{"compound": "C6H4Br2O2S", "space_group": "Pc, #7", "method": "DSH", "theoretical bandgap [eV]": 5.87}
{"compound": "Nb4Ti", "space_group": "Fmmm, #69", "method": "PBEsol", "a-axis length [Å]": 3.275, "b-axis lattice constant [Å]": 4.525, "unit cell dimension c [Å]": 23.35, "density [g/cm^3]": 8.053, "mean NN distance [Å]": 2.793}
{"compound": "Hf2IrGa3", "space_group": "R-3m", "method": "PBEsol", "D(E) averaged from about 0.2 eV below to about 0.2 eV above EF [states/eV per atom]": 0.523}
{"compound": "rutile MoO2", "space_group": "P42/mnm", "system": "-1.5% biaxial strain in the (110) plane", "method": "r2SCAN", "theoretical bandgap [eV]": 0.00}
{"compound": "As2SeOBr2", "space_group": "Pm, #6", "method": "rev-vdW-DF2", "effective mass of electrons [mₑ]": 0.43}
{"compound": "SnCdCl6", "space_group": "P312, #149", "method": "PBEsol+D3", "bulk modulus B0 [GPa]": 43}
{"compound": "Au2CdSiSe3Te", "space_group": "Cm", "method": "PBEsol", "atomic volume [Å3/atom]": 25.8}
{"compound": "RhLa3Se2", "space_group": "I4/mmm, #139", "method": "PET-OMat-S (machine-learned potential)", "bulk modulus B0 [GPa]": 64}
{"compound": "In6O", "space_group": "R-3m, #166", "method": "HSE06", "atomic volume [Å3/atom]": 30.6}
{"compound": "BiTaO4", "space_group": "I41/amd", "method": "HSE06", "effective mass of electrons [mₑ]": 0.50}
{"compound": "Hf2Pr2O5S2", "space_group": "I4/mmm, #139", "method": "PBEsol", "magnetic moment [μ_B/atom]": 0.36}
{"compound": "RhZr2", "space_group": "I4/mmm, #139", "method": "r2SCAN", "E_form [eV per atom]": -0.61}